| Compound | Space group | Case | Functional | Result |
|---|---|---|---|---|
| orthorhombic LiSc2Te3 | Immm, No. 71 | - | r2SCAN+rVV10 | DOS at E_F 0.45 per eV per atom |
| K2EuF6 | Immm | - | HSE06 hybrid DFT | theoretical energy band gap 1.11 eV |
| Fr2Rb3AtO6 | C2/m | - | r2SCAN meta-GGA | formation energy per atom -1.18 eV/atom |
| monoclinic Hf4CN2 | C2/m, No. 12 | - | r2SCAN meta-GGA | Hf 5d partial density of states at the Fermi level per eV per Hf atom 0.34; C 2p partial density of states at the Fermi level per eV per C atom 0.11; N 2p partial density of states at the Fermi level per eV per N atom 0.072 |
| VRhIr2 | Ama2 | - | r2SCAN meta-GGA | V 3d orbital occupancy per atom 3.8; normalized first moment of the occupied V 3d projected density of states about E_F -2.41 eV; Rh 4d orbital occupancy per atom 8.2; normalized first moment of the occupied Rh 4d projected density of states about E_F -3.37 eV; Ir 5d orbital occupancy per atom 7.8; normalized first moment of the occupied Ir 5d projected density of states about E_F -3.78 eV |
| rhombohedral CeIr3 | R-3m, No. 166 | - | r2SCAN meta-GGA | real part of the dielectric constant at a wavelength of 633 nm -9.6; optical dielectric constant (imaginary part, 633 nm) 34 |
| NbCrB4 | Immm | - | r2SCAN meta-GGA | DOS at E_F 0.27 per eV per atom |
| monoclinic CaZn(TeO3)2 | C2/c, No. 15 | - | r2SCAN+rVV10 shifted to the HSE06 gap | direct absorption onset at α = 1 μm⁻¹ 4.60 eV; theoretical excess of the optical onset over the energy gap 0.15 eV; direct absorption onset at α = 10 μm⁻¹ 4.96 eV; direct absorption coefficient at 589 nm 0.00 per μm; ideal solar cell efficiency for a 0.5 μm thick absorber with direct absorption only 0.0 % |
| tetragonal ordered Na0.6Li0.4Br0.6Cl0.4 | I4/mmm, No. 139 | - | HSE06 hybrid DFT | theoretical energy band gap 5.53 eV |
| monoclinic Mg2MnN2 | C2/m, No. 12 | - | r2SCAN meta-GGA | bulk-to-shear modulus ratio 1.49; compressional wave velocity 7.35 km s⁻¹; transverse elastic wave velocity v_t 4.37 km s⁻¹; mean sound speed 4.84 km s⁻¹; T_Debye 632 K; minimum lattice thermal conductivity 1.7 W/mK |
| LaAuSi3 | I4mm | - | r2SCAN meta-GGA | avg. Bader vol. (La) 21.2 Å^3; avg. Bader vol. (Au) 24.1 Å^3; avg. Bader vol. (Si) 16.9 Å^3 |
| tetragonal SrSc2Pt2 | I4/mmm, No. 139 | - | r2SCAN meta-GGA | L* 76; CIELAB a* 2; b* 18; CIE 1976 a,b chroma 18 |
| monoclinic Cs2Ba3Cu2Sb2S10 | C2/m, No. 12 | - | r2SCAN+rVV10 | avg. Bader vol. (Cs) 33.5 Å^3; avg. Bader vol. (Ba) 26.2 Å^3; avg. Bader vol. (Cu) 13.2 Å^3; avg. Bader vol. (Sb) 24.8 Å^3; avg. Bader vol. (S) 27.8 Å^3 |
| monoclinic Cs3Ce2US6 | C2/m, No. 12 | - | HSE06 hybrid DFT | theoretical smallest valence-to-conduction band separation at the same k-point 0.88 eV |
| cubic Cs2LiSbCl6 | Fm-3m, No. 225 | Sb-121 Mossbauer data | r2SCAN+rVV10 | Sb Mössbauer isomer shift with respect to InSb -10.85 mm/s; Sb Mössbauer quadrupole coupling constant e²qQ 0.00 mm/s |
| monoclinic Na2TiSnCl8 | P2/m, No. 10 | - | r2SCAN+rVV10 shifted to the HSE06 gap | direct absorption onset at α = 10 μm⁻¹ 0.97 eV; ideal solar cell efficiency for a 0.5 μm thick absorber with direct absorption only 26.5 % |
| cubic MgIrBi | F-43m, No. 216 | - | r2SCAN meta-GGA | real part of the dielectric constant at a wavelength of 633 nm -3.5; optical dielectric constant (imaginary part, 633 nm) 15 |
| orthorhombic Ca3Cu2Zn2Si4 | Immm, No. 71 | - | r2SCAN meta-GGA | imaginary part of the interband dielectric function at 0.5 eV 23; imaginary part of the interband dielectric function at 0.75 eV 18; imaginary part of the interband dielectric function at 1 eV 21; imaginary part of the interband dielectric function at 1.25 eV 12; imaginary part of the interband dielectric function at 1.5 eV 9.7; imaginary part of the interband dielectric function at 2 eV 15 |
| orthorhombic Ba3BiN2 | Cmcm, No. 63 | - | r2SCAN+rVV10 | ΔE to next VB (same spin) 0.22 eV |
| Ta2CoRhSn2 | Pm | - | r2SCAN shifted to the HSE06 gap | long-wavelength limit of the optical refractive index n_∞ 4.26; electronic contribution to the dielectric constant 18.2; real part of the complex refractive index at 589 nm 5.90; long-wavelength Δn 0.033; Δn(589 nm) 0.149; direct absorption onset at α = 1 μm⁻¹ 1.78 eV |
| K2(H6TeO6)(SeO4) | C2/c | - | r2SCAN meta-GGA | single-crystal elastic constant C11 52.5 GPa; single-crystal elastic constant C12 14.7 GPa; single-crystal elastic constant C13 22.4 GPa; single-crystal elastic constant C22 41.5 GPa; single-crystal elastic constant C23 20.5 GPa; single-crystal elastic constant C33 33.8 GPa |
| tetragonal AuAlSn | P4/nmm, No. 129 | - | r2SCAN meta-GGA | B_0 87 GPa |
| Ca2CuZn | P4/mmm | - | r2SCAN meta-GGA | atomic volume 23.2 Å³ per atom |
| orthorhombic KNa2BO3 | Pmmn, No. 59 | - | r2SCAN meta-GGA | single-crystal elastic constant C44 13.4 GPa; single-crystal elastic constant C55 15.3 GPa; single-crystal elastic constant C66 7.6 GPa |
| Mg2Pt5CuB2 | P4/mbm | - | r2SCAN meta-GGA | avg. Bader vol. (Mg) 5.2 Å^3; avg. Bader vol. (Pt) 19.5 Å^3; avg. Bader vol. (Cu) 10.7 Å^3; avg. Bader vol. (B) 7.1 Å^3 |
| orthorhombic Pr4O3Br4 | Pmm2, No. 25 | - | r2SCAN meta-GGA | electron band mass 1.10 mₑ |
| Sr5Nb4O15 | P-3c1 | - | r2SCAN shifted to the HSE06 gap | refractive index perpendicular to the c axis at 589 nm 2.19; n_c(589 nm) 2.07 |
| orthorhombic Ba2Ca | Pnma, No. 62 | - | r2SCAN meta-GGA | shortest Ca–Ca distance 4.01 Å; Ba–Ca nearest-neighbor distance 4.09 Å |
| Mn2Pd9Ag | P4/mmm | - | r2SCAN meta-GGA | Mn 3d orbital occupancy per atom 5.4; normalized first moment of the occupied Mn 3d projected density of states about E_F -2.90 eV; Pd 4d orbital occupancy per atom 9.4; normalized first moment of the occupied Pd 4d projected density of states about E_F -2.56 eV; Ag 4d orbital occupancy per atom 9.8; normalized first moment of the occupied Ag 4d projected density of states about E_F -4.37 eV |
| Ba2PdAuSb2 | P-6m2 | - | r2SCAN+rVV10 | real part of the dielectric constant at a wavelength of 633 nm 3.2; optical dielectric constant (imaginary part, 633 nm) 13 |
| LiFeSi2O6 clinopyroxene | P21/c, No. 14 | - | r2SCAN+U | single-crystal elastic constant C46 -4.5 GPa |
| trigonal HfZr2Se6 | P-31m, No. 162 | - | HSE06 hybrid DFT | theoretical energy band gap 1.03 eV |